DFT results

- (331) NbRhGe surface in F-43m, No. 216: r2SCAN (remark: may be polar) surface energy per unit area 2.27 J/m²
- (20-21) LaS surface in P6$_3$/mmc, No. 194: r2SCAN surface energy per unit area 0.83 J/m²
- (13-41) ClO$_3$F surface in R3m, No. 160: r2SCAN+rVV10 surface energy per unit area 0.08 J/m²
- (211) MgNi surface in Pm-3m, No. 221: r2SCAN surface energy per unit area 1.58 J/m²
- (13-41) S surface in R-3, No. 148: r2SCAN+rVV10 surface energy per unit area 0.19 J/m²
- (100) RbAgCdTe$_2$ surface in Pnma, No. 62: r2SCAN+rVV10 surface energy per unit area 0.32 J/m²
- Co2Fe4TeSe5 in Pm, (001) surface: r2SCAN surface energy per unit area 0.05 J/m²
- PbBi6O12 in P-1, (120) surface: r2SCAN surface energy per unit area 0.30 J/m²